Calculations on Mn2Ni9Sb (P4/mmm) with PBEsol+DMFT yield a highest long-lived on-site d-electron moment in the paramagnetic (PM) phase of 3.404 μB and a largest instantaneous d-shell magnetic moment of 3.594 μB. With PBEsol+DMFT, we obtain for Lu2Cu2O5 (C2/m) a highest long-lived on-site d-electron moment in the paramagnetic (PM) phase of 0.718 μB and a largest instantaneous d-shell magnetic moment of 0.899 μB. Calculations on a neutral missing S atom (site 2 of 3) in FeTa<sub>2</sub>S<sub>6</sub> (C2/m) (27-atom cell) with PBEsol+DMFT yield a highest long-lived on-site d-electron moment in the paramagnetic (PM) phase of 2.725 μB and a largest instantaneous d-shell magnetic moment of 2.880 μB. Calculations on a neutral missing Te atom (next to 3 Cu and 1 Mn) in SrCuMnTe<sub>3</sub> (P2<sub>1</sub>/m) (24-atom cell) with PBEsol+DMFT yield a highest long-lived on-site d-electron moment in the paramagnetic (PM) phase of 4.045 μB and a largest instantaneous d-shell magnetic moment of 4.134 μB. Calculations on ZrW<sub>2</sub>MoN<sub>2</sub>(110) surface (P4mm) (8.5 Å film) with PBEsol+DMFT yield a highest long-lived on-site d-electron moment in the paramagnetic (PM) phase of 0.262 μB, a largest instantaneous d-shell magnetic moment of 1.828 μB and a quasiparticle mass enhancement of 1.079. With PBEsol+DMFT, we obtain for FePdAl<sub>2</sub>(110) surface (P4/mmm) (4.1 Å film) a highest long-lived on-site d-electron moment in the paramagnetic (PM) phase of 1.874 μB and a largest instantaneous d-shell magnetic moment of 2.292 μB. With PBEsol+DMFT, we obtain for S replacing Cl in CsVCl<sub>6</sub> (F-43m) (1 in 24) a highest long-lived on-site d-electron moment in the paramagnetic (PM) phase of 0.072 μB and a largest instantaneous d-shell magnetic moment of 1.631 μB. With PBEsol+DMFT, we obtain for a neutral Hf-on-Nb antisite defect in HfNb<sub>2</sub>IrO<sub>8</sub> (Cmmm) (24-atom cell) a highest long-lived on-site d-electron moment in the paramagnetic (PM) phase of 0.139 μB and a largest instantaneous d-shell magnetic moment of 1.417 μB.